DFT results

BiScZr in P4/nmm by PET-OMat-S (machine-learned potential) -> mean atomic volume 24.8 Å^3/atom
AuBi in I4/m by PBEsol -> mean atomic volume 26.2 Å^3/atom
Mo2NiTa in R-3m by PBEsol -> mean atomic volume 15.0 Å^3/atom
N4NbRuTi2 in P-6m2 by r2SCAN+D3(BJ)-ATM -> mean atomic volume 10.1 Å^3/atom
AuRhTa in I4mm, biaxial ε∥ = -2.4%, (001) plane by PET-OMat-S (machine-learned potential) -> mean atomic volume 16.2 Å^3/atom
InRe5 in Cmmm by PBEsol -> mean atomic volume 15.3 Å^3/atom
BeCdHgTe3 in P3m1 by LDA -> mean atomic volume 29.0 Å^3/atom
MoN2W in P-6m2, under 10 GPa pressure by r2SCAN -> mean atomic volume 9.9 Å^3/atom